Simulation summary

| formula | space group | method | result |
|---|---|---|---|
| Fe6Ni5Cu | Cmmm | r2SCAN | elastic constant (C44) 117 GPa; elastic constant (C55) 117 GPa; elastic constant (C66) 146 GPa |
| Mg8Ir2Pt | Immm | r2SCAN | nearest neighbours (Mg–Ir) 2.71 Å; nearest neighbours (Mg–Pt) 2.71 Å; nearest neighbours (Mg–Mg) 2.77 Å |
| Y2C2Se | C2/c, no. 15 | r2SCAN | volume 18.3 Å³/atom |
| Y3Pt7Ag2 | R-3m | r2SCAN | absorption of a small sphere in water (400 to 700 nm) 15 μm²/μm³; absorption of a small sphere in water (700 to 1350 nm) 4.5 μm²/μm³ |
| TeSe2 | R-3m, no. 166 | r2SCAN+rVV10 | mean Bader basin volume (Te) 22.1 Å³; mean Bader basin volume (Se) 31.0 Å³ |
| ScNiRbF6 | Imma, no. 74 | r2SCAN+U | electrons per atom (filled shells, F 2p) 5.7; band centre from the valence band top (filled shells, F 2p) -3.32 eV |
| IrK2O4 | C2/m, no. 12 | r2SCAN | electron density of states mass 6.5 m_e; effective density of conduction states at 300 K 4.2e+20 per cm³; distance to the next conduction band of its spin 0.24 eV; hole mass 9.9 m_e; hole density of states mass 8.5 m_e; effective density of valence states at 300 K 6.3e+20 per cm³ |
| Zr2P2O12S | Cc, no. 9 | HSE06 | calculated band gap 6.17 eV |